Crystal & Space group & Functional & Result \\
\hline
TaRuPdPt & Pmmm & DFT-r2SCAN & stiffness matrix element C$_{44}$ 167 GPa; stiffness matrix element C$_{55}$ 171 GPa; stiffness matrix element C$_{66}$ 175 GPa \\
Sn$_{4}$PtCo & P4/mmm & DFT-r2SCAN & N(E$_{F}$) with SOC 0.27 per eV per atom \\
CaIrIn2Ga2 & Pmma & DFT-r2SCAN & Re(ε) at 633 nm 13; ε$_{2}$ at 633 nm 29 \\
bismuth diselenide (BiSe$_{2}$) & P1 & r2SCAN shifted to the HSE06 gap with spin–orbit coupling & theoretical absorption threshold measured from the band-gap energy 0.34 eV; photon energy at which the direct absorption coefficient reaches 10 μm⁻¹ 1.36 eV; coefficient of direct absorption for 589 nm light 42 per μm; maximum theoretical PV efficiency for a 0.5-micrometer-thick absorber (direct absorption only) 18.6 % \\
TlFeNpO6 & P-31c & r2SCAN+U & formation energy -1.93 eV per atom \\
In$_{2}$NiMg & Cmcm & DFT-r2SCAN & ratio of absorption cross-section to particle volume for a small sphere suspended in water at wavelengths of 400 to 700 nm 12 μm²/μm³; ratio of absorption cross-section to particle volume for a small sphere suspended in water at wavelengths of 700 to 1350 nm 5.5 μm²/μm³ \\
ZnLa$_{2}$ & C2/m & DFT-r2SCAN & L* value 88; colour parameter a* -3; color parameter b* 1; C*$_{ab}$ 3 \\
V15Au & Pmmm & DFT-r2SCAN & bulk modulus B 194 GPa \\
La2NiPtN & P4/mmm & DFT-r2SCAN & average partial charge on lanthanum by Bader partitioning 1.58 e; average partial charge on nickel by Bader partitioning 0.03 e; average partial charge on platinum by Bader partitioning -1.61 e; average partial charge on nitrogen by Bader partitioning -1.57 e \\
C$_{11}$H$_{9}$ClN$_{4}$OS$_{2}$ & P$\bar{1}$ & r2SCAN+rVV10 & E_above_hull 331 meV per atom; E$_{coh}$ 4.84 eV per atom; density 1.62 g/cm³ \\
TlCuScS3 & P21/m & DFT-r2SCAN & ratio of absorption cross-section to particle volume for a small sphere suspended in water at wavelengths of 400 to 700 nm 5.4 μm²/μm³; ratio of absorption cross-section to particle volume for a small sphere suspended in water at wavelengths of 700 to 1350 nm 8.4 μm²/μm³ \\
MoBiO$_{4}$Br & C2/m & r2SCAN shifted to the HSE06 gap with spin–orbit coupling & photon energy at which the direct absorption coefficient reaches 1 μm⁻¹ 3.36 eV; theoretical absorption threshold measured from the band-gap energy 0.16 eV; photon energy at which the direct absorption coefficient reaches 10 μm⁻¹ 3.83 eV; coefficient of direct absorption for 589 nm light 0.00 per μm; maximum theoretical PV efficiency for a 0.5-micrometer-thick absorber (direct absorption only) 2.0 % \\